the product complex of the gas-phase silylation TiF4 + SiHCl3 → Ti(SiCl3)F3 + HF, singlet; ωB97X-D3(BJ); r_H–F (bond formed during the reaction) 0.96 angstrom; MBO(H–F) for the bond formed during the reaction 0.84
transition state for the gas-phase silylation reaction TiF4 + SiH4 → Ti(SiH3)F3 + HF, singlet path; ωB97X-D3(BJ); length of the developing hydrogen–fluorine bond 1.11 angstrom; Mayer bond order of the incipient H···F bond 0.51
transition state of the gas-phase reaction MoOF4 + Si(NH2)4 → MoO(NHSi(NH2)3)F3 + HF, singlet path; second reactant: a molecular model of an amino group; surface modeled: silicon nitride; ωB97X-D3(BJ); length of the developing hydrogen–fluorine bond 1.11 angstrom; Mayer bond order of the incipient H···F bond 0.56
TaF5 + H2O2 → Ta(OOH)F4 + HF TS (protolysis, gas phase), singlet path; ωB97X-D3(BJ); length of the developing hydrogen–fluorine bond 1.07 angstrom; Mayer bond order of the incipient H···F bond 0.62
initial complex formed by GaF3 and SiH2Cl2 en route to Ga(SiHCl2)F2 and HF via gas-phase silylation, singlet; ωB97X-D3(BJ); r_H–F (bond formed during the reaction) 2.58 angstrom; MBO(H–F) for the bond formed during the reaction 0.00
the product complex of the gas-phase silylation InF3 + SiH4 → In(SiH3)F2 + HF, singlet; ωB97X-D3(BJ); r_H–F (bond formed during the reaction) 1.00 angstrom; MBO(H–F) for the bond formed during the reaction 0.74
the reactant complex of the gas-phase reaction MoOF4 + Si(OH)2(OSiH3)2 → MoO(OSi(OH)(OSiH3)2)F3 + HF, singlet; second reactant: a molecular model of a geminal silanol; surface modeled: silica; ωB97X-D3(BJ); r_H–F (bond formed during the reaction) 2.71 angstrom; MBO(H–F) for the bond formed during the reaction 0.00
the reactant complex of the gas-phase protolysis RuF5 + N2H4 → Ru(NH2NH)F4 + HF, quartet; ωB97X-D3(BJ) (remark: spin-contaminated); r_H–F (bond formed during the reaction) 1.44 angstrom; MBO(H–F) for the bond formed during the reaction 0.22
TiF4 + HI → TiF3I + HF TS (protolysis, gas phase), singlet path; ωB97X-D3(BJ); length of the developing hydrogen–fluorine bond 1.22 angstrom; Mayer bond order of the incipient H···F bond 0.35
gas-phase reaction C6H5NH2 + SiF(OSiH3)3 → HF + Si(OSiH3)3(NHC6H5), second reactant: a molecular model of a fluoride; surface modeled: silica; ωB97X-D3(BJ); d(H–F) of the new bond in the first product 0.93 angstrom; MBO(H–F) for the new bond in the first product 0.97; length of the newly formed Si–N bond in the second product 1.71 angstrom; MBO(Si–N) for the new bond in the second product 1.18; Hirshfeld charge of the reaction-site Si atom in the second product 0.59 e
the reactant complex of the gas-phase protolysis MoOF4 + HCOOH → MoO(HCOO)F3 + HF, singlet; ωB97X-D3(BJ); r_H–F (bond formed during the reaction) 1.73 angstrom; MBO(H–F) for the bond formed during the reaction 0.06
post-reaction complex of the gas-phase protolysis ZrF4 + HCl → ZrClF3 + HF, singlet; ωB97X-D3(BJ); r_H–F (bond formed during the reaction) 0.95 angstrom; MBO(H–F) for the bond formed during the reaction 0.89
MoOF4 + CH3OH → MoO(CH3O)F3 + HF TS (protolysis, gas phase), singlet path; ωB97X-D3(BJ); length of the developing hydrogen–fluorine bond 1.18 angstrom; Mayer bond order of the incipient H···F bond 0.45
gas-phase reaction HF + cyclo[OSiH2OSiH2] → HOSiH2OSiH2F, second reactant: a molecular model of a siloxane ring of two Si; surface modeled: silica; ωB97X-D3(BJ); r_H–F (broken bond, product geometry) 2.79 angstrom; product Mayer bond order for the broken hydrogen–fluorine bond 0.00; length of the newly formed H–O bond in the product 0.96 angstrom; Mayer bond order of the new H-O bond in the product 0.94; length of the newly formed Si–F bond in the product 1.61 angstrom; Mayer bond order of the new Si-F bond in the product 1.06
reactant adduct in the vapor-phase protolysis step IrF6 + N2H4 → Ir(NH2NH)F5 + HF, quartet; ωB97X-D3(BJ); r_H–F (bond formed during the reaction) 1.58 angstrom; MBO(H–F) for the bond formed during the reaction 0.13
MoF5 + HCl → MoClF4 + HF TS (protolysis, gas phase), doublet path; ωB97X-D3(BJ); length of the developing hydrogen–fluorine bond 1.27 angstrom; Mayer bond order of the incipient H···F bond 0.32
transition state for MoF6 + SiH3NHSiH3 → Mo(N(SiH3)2)F5 + HF in the gas phase, singlet path; second reactant: a molecular model of an imide bridge; surface modeled: silicon nitride; ωB97X-D3(BJ); length of the developing hydrogen–fluorine bond 1.06 angstrom; Mayer bond order of the incipient H···F bond 0.65
the transition state of the gas-phase protolysis TiF4 + HCl → TiClF3 + HF, singlet path; ωB97X-D3(BJ); length of the developing hydrogen–fluorine bond 1.17 angstrom; Mayer bond order of the incipient H···F bond 0.42
NbF5 + CH3OH → Nb(CH3O)F4 + HF TS (protolysis, gas phase), singlet path; ωB97X-D3(BJ); length of the developing hydrogen–fluorine bond 1.08 angstrom; Mayer bond order of the incipient H···F bond 0.59
product complex in the MoO(SiH3)F3 + HF silylation channel of the gas-phase MoOF4 + SiH4 reaction, singlet; ωB97X-D3(BJ); r_H–F (bond formed during the reaction) 0.94 angstrom; MBO(H–F) for the bond formed during the reaction 0.91
gas-phase reaction H2O + SiF(OSiH3)3 → HF + Si(OH)(OSiH3)3, second reactant: a molecular model of a fluoride; surface modeled: silica; ωB97X-D3(BJ); d(H–F) of the new bond in the first product 0.93 angstrom; MBO(H–F) for the new bond in the first product 0.97; length of the newly formed Si–O bond in the second product 1.63 angstrom; MBO(Si–O) for the new bond in the second product 1.34; Hirshfeld charge of the reaction-site Si atom in the second product 0.61 e